crystal, symmetry, system, method, remark, result
Sn7Ir3, "Im-3m, cubic", relaxed using the r2SCAN functional, r²SCAN + Boltzmann transport with a constant mean free path, this method missed its lab check, ordinary weak-field Hall coefficient at 295 K (negative if electron-like) 171 ×10⁻¹⁰ m³/C
wurtzite AlN co-doped with Si on 2.08% of cation sites and C on 2.08% of anion sites, -, "stress-free, Al47SiCN47 SQS supercell, one configuration", HSE06, the same calculation in r2SCAN+rVV10 missed its lab check, electromechanical coupling kt² 7.0 %
H out-diffusion at the Cu(111) surface, -, "the most weakly bound atom of an adsorbed layer of 9.9 H atoms/nm² (5 per cell), with the others left on the surface, from its most stable site 2.15 to 4.3 Å deep to that up to 2.15 Å deep, no tunneling", rev-vdW-DF2 + harmonic transition-state theory, not checked against measurements, log10 of the rate constant in s⁻¹ (200 °C) 9.0; log10 of the rate constant in s⁻¹ (300 °C) 9.7; log10 of the rate constant in s⁻¹ (400 °C) 10.2
α-cristobalite SiO2 (101) with silanol number αOH = 4.9 nm⁻² (single silanols), -, "C atom (in C6H18HfN3OZn; bonded to 3 H and N; one of 6 alike) of the adsorbed product of the step Zn-O-H* + Hf(NMe2)4 → Zn-O-Hf(NMe2)3* + HNMe2 (earlier: ZnMe2 binds at O-H and loses Me as CH4, then H2O replaces the grafted group's Me with OH, releasing CH4), coverage = 0.61/nm2", HSE06 ΔSCF on r²SCAN+rVV10 geometries, not checked against measurements; the product may have lower forms, core-level C 1s binding-energy shift (relative to C bonded to 3 H and N in gaseous Hf(NMe2)4) 0.59 eV
a-InZnO (In:Zn = 1:1), -, "In atom (neighbours O at 2.07, 2.11, 2.16, 2.16 and 2.25 Å; nearest metal Zn at 2.91 Å; 5.29 Å from the defect) at an O vacancy (charge +1; the missing O was bonded to 2 In and 3 Zn; nearest metals Zn at 1.9 Å, In at 2.2 Å, Zn at 2.4 Å, Zn at 2.6 Å and In at 2.6 Å)", HSE06 on r²SCAN geometries, a learned potential made the glass; it may ionize in a larger cell; this form is never the stable one in HSE06, net s spin on the atom (in its PAW sphere) 0.004 electrons; net p spin on the atom (in its PAW sphere) 0.002 electrons; net d spin on the atom (in its PAW sphere) 0.001 electrons
the first intermediate in the aqueous cleavage of the Si-Sb bond of SiH2(OH)-SbH2 (a cluster model of antimony-doped silicon) by HF, -, "3 further explicit waters, etchant at 1 mol/L, associative path; at this point: adduct", ωB97M-V/SMD//B3LYP-D4, -, Si-Sb Wiberg bond order (bond to the leaving group) 0.69; intrinsic atomic orbital charge on the central Si 1.11 e; intrinsic atomic orbital charge on the leaving Sb -0.15 e; Si-F Wiberg bond order (new bond) 0.41
decomposition of adsorbed CH3OH to adsorbed CH3 and adsorbed OH on the Ru(0001) surface, -, -, harmonic transition-state theory on RPBE//rev-vdW-DF2, -, "log10 of the forward rate constant in s⁻¹ (200 °C) -4.7; log10 of the forward rate constant in s⁻¹ (300 °C) -1.5; log10 of the forward rate constant in s⁻¹ (400 °C) 0.8; log10 of the backward rate constant in s⁻¹ (300 °C, per site at unit coverages) -6.9; log10 of the reaction probability per collision from the gas (300 °C) -17.0"
the gas-phase dissociation GaCl3(NHMe2) → GaCl2(NHMe2) + Cl, -, -, B2GP-PLYP-D3(BJ)//ωB97X-D3(BJ), not checked against measurements, bond dissociation energy at 0 K 4.55 eV
α-MoSi2, I4/mmm, -, r²SCAN, not checked against measurements, squared Drude plasma energy (along a) 4.60 eV²; squared Drude plasma energy (along c) 6.84 eV²
single Ca adatom on free-standing graphene with a divacancy whose reconstruction gives three five-membered and three seven-membered rings, -, -, rev-vdW-DF2 on r²SCAN+rVV10 geometries, not checked against measurements, barrier to pass through the sheet from where it lands 8.22 eV
Σ75 (7-51)[11-2] symmetric tilt grain boundary in rock-salt ZrN, -, -, PBEsol, not checked against measurements, work of separation 3.22 J/m²
gaseous PtOCl⁻, -, "triplet, anion of: chlorooxoplatinum", ωB97X-D3(BJ), -, Hirshfeld charge on the Pt atom -0.10 e; Hirshfeld charge on the O atom -0.44 e; Hirshfeld charge on the Cl atom -0.46 e; Hirshfeld spin population on the Pt atom 1.03; Hirshfeld spin population on the O atom 0.85; Hirshfeld spin population on the Cl atom 0.12
an isolated pair of neutral S and Sb atoms, -, "lowest electronic state found, positive if the Sb end is positive", scalar-relativistic r²SCAN, -, dipole moment (0.6 Å apart) -1.52 D; dipole moment (0.7 Å apart) 0.92 D; dipole moment (0.8 Å apart) 1.34 D; dipole moment (0.9 Å apart) 0.94 D; dipole moment (1 Å apart) 0.37 D; dipole moment (1.1 Å apart) -0.14 D
gaseous IrF(NH2), -, name: amidofluoroiridium, B2GP-PLYP-D3(BJ)//ωB97X-D3(BJ), not checked against measurements; a ground state's spin is unsure; spin-contaminated, vertical ionization energy 9.35 eV; adiabatic ionization energy 9.30 eV; vertical electron affinity 1.59 eV; adiabatic electron affinity 1.93 eV
"the aqueous conversion of [YF5(H2O)]²⁻ (octahedral, singlet) to [YF5(H2O)2]²⁻ (pentagonal bipyramidal, singlet)", -, balanced by liquid water, PBE0-D3(BJ)/SMD//B3LYP-D4 with no outer waters, not checked against measurements, standard Gibbs energy change at 25 °C 16.1 kJ/mol
a-In–Ga–Zn–O with cation ratio In:Ga:Zn = 1:1:2, -, "Zn atom (bonded to 4 O at 1.91 to 2.09 Å), quenched, defect-free, sample ID 4", HSE06 on r²SCAN geometries, such values missed their lab check; a learned potential made the glass, quadrupole coupling C_Q of ⁶⁷Zn 26.5 MHz
HfZrO4, Pc, "vacancy of Zr, polar orthorhombic phase, Hf and Zr in alternate (001) planes, charge -3, spin 1/2, about C1 symmetry, nucleus: Hf with 7 O at 2.01 to 2.28 Å, 2.12 Å from the atom with the most spin", HSE06, this charge is never the stable one; the isotropic part lacks core polarization, isotropic ¹⁷⁷Hf hyperfine coupling a -22.7 MHz; axial ¹⁷⁷Hf hyperfine coupling b (A∥ = a + 2b) -0.69 MHz
a-In–Ga–Zn–O with cation ratio In:Ga:Zn = 1:3:6, -, "O atom (of a hydroxyl; neighbours Ga at 1.89 Å (which has 3 O), Ga at 1.95 Å (4 O); H at 0.988 Å; 0.99 Å from the defect) at an O vacancy holding two H (charge +2; as one H on metal and a hydroxyl; the missing O was bonded to 1 Ga and 3 Zn; nearest metals Ga at 1.7 Å, Zn at 2.0 Å, Zn at 2.1 Å, Zn at 2.4 Å and Ga at 3.3 Å)", LAK on r²SCAN geometries, such values missed their lab check; a learned potential made the glass; includes a lasting rearrangement of the glass, quadrupole coupling C_Q of ¹⁷O 6.85 MHz; field-gradient asymmetry η 0.51
gaseous MoCl4(OMe), -, name: tetrachloro(methoxo)molybdenum, binary-encounter-Bethe (BEB) theory on Hartree-Fock orbitals with an ωB97M-V threshold, not checked against measurements; its ionization threshold is unsure; Hartree-Fock's electronic state may differ from DFT's, peak total electron-impact ionization cross section 19.7 Å²; electron energy at the peak of the ionization cross section 76 eV
SiO2 on Si(001) (model 3), -, "Si dangling bond (backed by three Si, a centre of the Pb family) with added Cl (charge 0; 0.2 Å into the Si from the interface; nearest its centre are Si at 1.0 Å, Cl at 1.0 Å and Si at 2.7 Å) in a stack", PBEsol on HSE06 geometries, atoms' shifts narrowly missed their lab check; one small model of the interface, initial-state Si 2p binding-energy shift caused by the defect (one atom 4.7 Å from the defect's centre) 0.03 eV
the reaction AlH(Cp)* → Al(Cp)* + H* on Al-terminated RuAl(100), -, -, RPBE//rev-vdW-DF2, -, activation barrier from the adsorbed reactant 0.27 eV
the aqueous equilibrium [Sn(H2O)5]²⁺ + C5H7O2⁻ ⇌ [Sn(C5H7O2)(H2O)2]⁺ + 3 H2O, -, "ligand, in any protonation state: acetylacetonate", ωB97M-V/SMD//B3LYP-D4 with 12 explicit outer waters plus a DLPNO-CCSD(T) correction found without them, the same calculation in ωB97M-V/SMD missed its lab check; the method's mean absolute error on like measurements is 2.3 log units, log10 of the binding constant at 25 °C 8.2
W(110) (clean surface), -, "reaction ethanedithiol → C2H5S2* + H* (by S-H scission; ethanedithiol = 1,2-ethanedithiol), at a gas pressure of 10 Pa, in a 1.13 nm² simulation cell", transition-state theory on optB88-vdW//r²SCAN+rVV10, r2SCAN+rVV10 missed its lab check on sticking probabilities; with estimated vibrations, log10 of the rate constant of the reaction from the adsorbed state in s⁻¹ (250 °C) 10.8
an isolated pair of neutral Ar and V atoms, -, "lowest electronic state found, relative to the separate atoms", scalar-relativistic MP2, not checked against measurements, interaction energy (1.8 Å apart) 3.579 eV; interaction energy (2 Å apart) 1.522 eV; interaction energy (2.2 Å apart) 0.633 eV; interaction energy (2.4 Å apart) 0.271 eV; interaction energy (2.6 Å apart) 0.127 eV; interaction energy (2.8 Å apart) 0.068 eV
"Ru_Si in δ-Ni2Si(100) (Ni termination, depth 0.6 Å)", -, cell edges b₀ < a₀ < c₀, BEEF-vdW on rescaled rev-vdW-DF2 geometries, "the same calculation in rev-vdW-DF2 missed its lab check on pure metals; reference state: metastable, as a structure with a displaced host atom lies lower", "segregation energy (from the like site 3.5 Å deep, negative if this site is favored) -0.37 eV"
Ni2BaP2, "I4/mmm, tetragonal", relaxed using the r2SCAN functional, HSE06 + Boltzmann transport with a constant mean free path, not checked against measurements, "transverse orbital magnetoresistance Δρ/ρ (averaged over three axes, with field times mean free path at 100 T nm) 0.95 %; transverse orbital magnetoresistance Δρ/ρ (averaged over three axes, with field times mean free path at 1000 T nm) 34 %; longitudinal orbital magnetoresistance Δρ/ρ (averaged over three axes, with field times mean free path at 100 T nm) 0.26 %; longitudinal orbital magnetoresistance Δρ/ρ (averaged over three axes, with field times mean free path at 1000 T nm) 11 %"
"ZrO2 (polar orthorhombic, Pca2_1) co-doped with Al on 6.25% and Ga on 6.25% of cation sites, with charge-compensating vacancies on 3.12% of the O sublattice", -, "stress-free, one Zr28Al2Ga2O62 SQS, monodomain, 1 = long axis, 3 = polarization direction with fluorite as the nonpolar reference", r²SCAN, not checked against measurements; the polar phase is strongly distorted, piezoelectric constant e33 -1.12 C/m²; piezoelectric constant e31 -0.99 C/m²; piezoelectric constant e32 -1.39 C/m²; piezoelectric constant e15 -0.15 C/m²; piezoelectric constant e24 0.74 C/m²
Gd-doped tetragonal (P42/nmc) ZrO2 with Gd on 6.25% of cation sites and compensating vacancies on 1.56% of O sites, -, "coherent with the (001) plane of the polar phase at -1% biaxial strain, in its own most stable orientation, one SQS supercell (Zr30Gd2O63)", LDA, not checked against measurements, shortest edge of the pseudocubic cell 4.992 Å; middle edge of the pseudocubic cell 5.064 Å; longest edge of the pseudocubic cell 5.164 Å
isolated system of one neutral chlorine atom and one neutral iridium atom, -, "lowest-energy state found, with respect to the isolated atoms", scalar-relativistic Hartree-Fock, "not checked against measurements; lacks spin-orbit coupling, which matters here", interaction energy (1.6 Å apart) 6.915 eV; interaction energy (1.8 Å apart) 1.312 eV; interaction energy (2 Å apart) -0.991 eV
C on B's site beside C on N's site in free-standing monolayer h-BN, -, -, r²SCAN+rVV10+SOC, the electrons may not be bound; the conduction band edge is a weakly bound state; such values missed their lab check, transition level below conduction band (0/-1) -0.17 eV
Ge(001)–GeO2 interface model 2, -, Ge atom (bonded to 1 O at 1.83 Å and 3 Ge at 2.46 to 2.64 Å; 2.6 Å from the defect's centre; 0.5 Å into the Ge from the interface) at a Ge dangling bond (backed by two O and one Ge) (charge -1; 1.5 Å into the amorphous GeO2 from the interface) in a stack, r²SCAN ΔSCF on HSE06 geometries, atoms' shifts narrowly missed their lab check; one small model of the interface, core-level Ge 2p binding-energy shift (relative to the same atom without the defect) -0.89 eV
cobalt monosilicide (CoSi), "P2_13, cubic", "randomly distributed substitutional P on Si sites, 6.2 defects per 100 lattice sites, i.e. 12% of the Si sublattice", r²SCAN on PBEsol geometries, -, rough share of the projected density of states at the Fermi level (on Co) 93 %; rough share of the projected density of states at the Fermi level (on Si) 6 %; rough share of the projected density of states at the Fermi level (on P) 2 %